Simulation summary

1. Zr₂TiN₃ (P2/m), neutral carbon interstitial, 24-site supercell: r²SCAN density of states within about 0.4 eV of the Fermi energy 0.327 states/eV per atom
2. ZrTiSi₂ (Pmn2₁), (0 1 0) face, 6.8 Å slab: PW91 (remark: doubtful: it includes the strain energy of another functional's geometry) surface energy 2.34 J/m2
3. SnO₂ (P6₃mc), nanosheet, 2 monolayers: r²SCAN+D3(BJ) (remark: doubtful) hole effective mass (harmonic mean over directions) 5.210 m₀
4. MgGeO3 (Cm): GGA-PBE (remark: doubtful: it includes the strain energy of another functional's geometry) formation energy -1.94 eV atom⁻¹ [measured: MgGeO3 (phase not stated): formation enthalpy -1208.3 kJ/mol, or -2.5046 eV/atom (298 K)]